DFT results

PET-MAD-S 1.6 (machine-learned potential) predicts that Ca3Y3As2PS3 [Cm] has a Voigt–Reuss–Hill shear modulus of 42.96 GPa, a Young's modulus E in the Hill approximation of 104.5 GPa, a maximum zone-centre phonon frequency ω_max of the modelled cell of 270.0 cm⁻¹, a CaYAsS–CaYPS mixing energy (R3m endmembers as reference) of 0.070 meV/atom, a ν_VRH of 0.216 and a speed of sound (longitudinal, polycrystalline) of 5.581 km s⁻¹. SevenNet-0 (machine-learned potential) gives Zn2CuAg intermetallic [Imma] a Voigt–Reuss–Hill shear modulus of 13.16 GPa, a Young's modulus E in the Hill approximation of 37.72 GPa, a maximum zone-centre phonon frequency ω_max of the modelled cell of 199.4 cm⁻¹, a ν_VRH of 0.433, a speed of sound (longitudinal, polycrystalline) of 3.623 km s⁻¹ and a speed of sound (shear waves, polycrystal) of 1.248 km s⁻¹. PET-MAD-S 1.6+D3(BJ) (machine-learned potential) gives Sb2Se2S [C2/m] a Voigt–Reuss–Hill shear modulus of 22.71 GPa, a Young's modulus E in the Hill approximation of 57.22 GPa and a ν_VRH of 0.260. EAM (force field) gives Fe2PtNi4 intermetallic [Cm] a Voigt–Reuss–Hill shear modulus of 58.70 GPa, a Young's modulus E in the Hill approximation of 158.0 GPa, a ν_VRH of 0.346, a speed of sound (longitudinal, polycrystalline) of 4.693 km s⁻¹, a speed of sound (shear waves, polycrystal) of 2.277 km s⁻¹ and a Debye temperature from elastic constants of 339.0 K. SevenNet-l3i5 (machine-learned potential) predicts that cesium lithium cadmium oxide (CsLiCdO2) [P-1] has a Voigt–Reuss–Hill shear modulus of 16.65 GPa, a Young's modulus E in the Hill approximation of 43.74 GPa, a ν_VRH of 0.313, a speed of sound (longitudinal, polycrystalline) of 3.458 km s⁻¹, a speed of sound (shear waves, polycrystal) of 1.804 km s⁻¹ and a Debye temperature from elastic constants of 227.4 K. PET-OMAD-S (machine-learned potential) gives WInO4 [Pmmm] a Voigt–Reuss–Hill shear modulus of 77.68 GPa, a Young's modulus E in the Hill approximation of 204.4 GPa, a maximum zone-centre phonon frequency ω_max of the modelled cell of 815.5 cm⁻¹, a ν_VRH of 0.316, a speed of sound (longitudinal, polycrystalline) of 5.929 km s⁻¹ and a speed of sound (shear waves, polycrystal) of 3.076 km s⁻¹. PET-OMAD-S (machine-learned potential) predicts that SnCs2Cl4I2 [I4/mmm] has a Voigt–Reuss–Hill shear modulus of 5.66 GPa, a Young's modulus E in the Hill approximation of 14.32 GPa, an elastic modulus C11 of 19.26 GPa, an elastic modulus C12 of 5.94 GPa, an elastic modulus C13 of 7.48 GPa and an elastic modulus C33 of 12.26 GPa. PET-MAD-S 1.6 (machine-learned potential) gives MgSrBaS2Br2 [Cmcm] a Voigt–Reuss–Hill shear modulus of 18.11 GPa, a Young's modulus E in the Hill approximation of 47.21 GPa, a maximum zone-centre phonon frequency ω_max of the modelled cell of 383.4 cm⁻¹, a Ba2MgS2Br2–Sr2MgS2Br2 mixing energy (I4/mmm endmembers as reference) of 4.977 meV/atom, a ν_VRH of 0.304 and a speed of sound (longitudinal, polycrystalline) of 4.020 km s⁻¹. HSE06 predicts that Sr4AsPClBr [P2/m] has a Voigt–Reuss–Hill shear modulus of 18.59 GPa, a Young's modulus E in the Hill approximation of 46.40 GPa, a Sr4P2ClBr–Sr4As2ClBr mixing energy (P2/m endmembers as reference) of -0.293 meV/atom, a ν_VRH of 0.248, a speed of sound (longitudinal, polycrystalline) of 3.858 km s⁻¹ and a speed of sound (shear waves, polycrystal) of 2.234 km s⁻¹. SevenNet-l3i5 (machine-learned potential) gives SmZn2Al2 [I4/mmm] (remark: not the ground state) a Voigt–Reuss–Hill shear modulus of 25.27 GPa, a Young's modulus E in the Hill approximation of 68.70 GPa, an elastic modulus C11 of 109.1 GPa, an elastic modulus C12 of 69.84 GPa, an elastic modulus C13 of 65.31 GPa and an elastic modulus C33 of 112.7 GPa. PET-OMAD-S (machine-learned potential) gives ZrAuZn2 intermetallic [Fm-3m] a Voigt–Reuss–Hill shear modulus of 42.67 GPa, a Young's modulus E in the Hill approximation of 115.2 GPa, an elastic modulus C11 of 165.9 GPa, an elastic modulus C12 of 108.5 GPa, an elastic modulus C44 of 55.70 GPa and a ν_VRH of 0.350. SevenNet-l3i5 (machine-learned potential) gives ruthenium iridium oxide (Ru2IrO6) [P-3m1] a Voigt–Reuss–Hill shear modulus of 86.34 GPa, a Young's modulus E in the Hill approximation of 234.3 GPa, an elastic modulus C11 of 393.4 GPa, an elastic modulus C12 of 216.8 GPa, an elastic modulus C13 of 225.0 GPa and an elastic modulus C33 of 340.3 GPa. PET-OMat-S (machine-learned potential) gives Fe3Ir8 intermetallic [C2/m] a Voigt–Reuss–Hill shear modulus of 192.5 GPa, a Young's modulus E in the Hill approximation of 459.0 GPa, a ν_VRH of 0.192, a speed of sound (longitudinal, polycrystalline) of 5.140 km s⁻¹, a speed of sound (shear waves, polycrystal) of 3.173 km s⁻¹ and a Debye temperature from elastic constants of 438.0 K. PET-OMat-S (machine-learned potential) gives Ni3PdAl4Pb4 intermetallic [P-43m] a Voigt–Reuss–Hill shear modulus of 26.47 GPa, a Young's modulus E in the Hill approximation of 72.13 GPa, a maximum zone-centre phonon frequency ω_max of the modelled cell of 238.6 cm⁻¹, a NiAlPb–PdAlPb mixing energy (F-43m endmembers as reference) of 2.969 meV/atom, a ν_VRH of 0.362 and a speed of sound (longitudinal, polycrystalline) of 3.776 km s⁻¹. PBEsol predicts that Cu3CaSi4O12 [Im-3] has a Voigt–Reuss–Hill shear modulus of 173.0 GPa, a Young's modulus E in the Hill approximation of 425.6 GPa, an elastic modulus C11 of 479.8 GPa, an elastic modulus C12 of 154.1 GPa, an elastic modulus C44 of 180.2 GPa and a maximum zone-centre phonon frequency ω_max of the modelled cell of 762.1 cm⁻¹. PET-OMat-S+D3(BJ) (machine-learned potential) gives CuLi2PS4 [Aem2] a Voigt–Reuss–Hill shear modulus of 19.32 GPa, a Young's modulus E in the Hill approximation of 51.62 GPa, a maximum zone-centre phonon frequency ω_max of the modelled cell of 535.1 cm⁻¹, a ν_VRH of 0.336, a speed of sound (longitudinal, polycrystalline) of 5.328 km s⁻¹ and a speed of sound (shear waves, polycrystal) of 2.648 km s⁻¹.